Simulation summary

Within PBEsol, Sn3Si5 (space group P-43m) is found to have an estimated Vickers hardness (empirical correlation) of 6.337 GPa, a longitudinal sound velocity vl (polycrystalline) of 5.488 km/s, an isotropic aggregate VS of 3.192 km/s and a θD^el of 360.5 K.
Within PBEsol, InGa3AlBP6 (space group P1) is found to have an estimated Vickers hardness (empirical correlation) of 8.158 GPa, a longitudinal sound velocity vl (polycrystalline) of 6.405 km/s, an isotropic aggregate VS of 3.700 km/s and a θD^el of 456.7 K.